{"formula": "ordered Cu2ZnSi0.5Ge0.5Se3Te", "sg": "Pm", "case": "+3.6% shear, axes [010] and [100]", "xc": "PBEsol", "energy relative to the unstrained cell [meV/atom]": 2.849, "shear stress [GPa]": 1.143}
{"formula": "AgCuPS4", "sg": "I-4", "case": "+0.75% isotropic strain within the (001) plane", "xc": "r2SCAN", "energy relative to the unstrained cell [meV/atom]": 0.223, "mean in-plane stress, positive in tension [GPa]": 0.265}
{"formula": "MgSc2GeN4", "sg": "I-42m", "case": "uniaxial [100] strain of -1.5%", "xc": "PBEsol", "energy relative to the unstrained cell [meV/atom]": 0.732, "uniaxial stress, positive in tension [GPa]": -1.108}
{"formula": "powellite (CaMoO4)", "case": "-2% isotropic strain within the (001) plane", "xc": "PBEsol", "energy relative to the unstrained cell [meV/atom]": 6.320, "mean in-plane stress, positive in tension [GPa]": -3.876}
{"formula": "C10H14O4Pt", "sg": "P-1", "case": "+1% biaxial strain in the (001) plane", "xc": "r²SCAN+rVV10", "energy relative to the unstrained cell [meV/atom]": 0.168, "mean in-plane stress, positive in tension [GPa]": 0.274}
{"formula": "tetragonal CaTiO3", "case": "uniaxial [100] strain of +2.4%", "xc": "r2SCAN", "energy relative to the unstrained cell [meV/atom]": 4.743, "uniaxial stress, positive in tension [GPa]": 5.874}
{"formula": "TiMo3", "sg": "Fm-3m", "case": "+2% isotropic strain within the (111) plane", "xc": "EAM (force field)", "energy relative to the unstrained cell [meV/atom]": 14.74, "mean in-plane stress, positive in tension [GPa]": 7.211}
{"formula": "Mn3N2", "sg": "I4/mmm", "case": "+1% isotropic strain within the (001) plane", "xc": "PET-OMat-S (machine-learned potential)", "remark": "not the ground state", "energy relative to the unstrained cell [meV/atom]": 2.150, "mean in-plane stress, positive in tension [GPa]": 3.305}
{"formula": "Pt2Pd8MgInGe2", "sg": "I4/mmm", "case": "+1.2% biaxial strain in the (001) plane", "xc": "SevenNet-l3i5 (machine-learned potential)", "energy relative to the unstrained cell [meV/atom]": 1.657, "mean in-plane stress, positive in tension [GPa]": 1.304}
{"formula": "B2 VRu", "case": "+2.4% strain along the [111] axis, no transverse cell relaxation", "xc": "CHGNet 0.3.0 (machine-learned potential)", "energy relative to the unstrained cell [meV/atom]": 5.476, "uniaxial stress, positive in tension [GPa]": 5.142}
{"formula": "In5AlP4As2", "sg": "P3m1", "case": "+1% biaxial strain in the (11-20) plane", "xc": "SevenNet-0+D3(BJ) (machine-learned potential)", "energy relative to the unstrained cell [meV/atom]": 1.592, "mean in-plane stress, positive in tension [GPa]": 0.990}
{"formula": "Sr4Ti3O10", "sg": "I4/mmm", "case": "+1.5% shear, axes [110] and [001]", "xc": "PBEsol", "energy relative to the unstrained cell [meV/atom]": 0.760, "shear stress [GPa]": 1.290}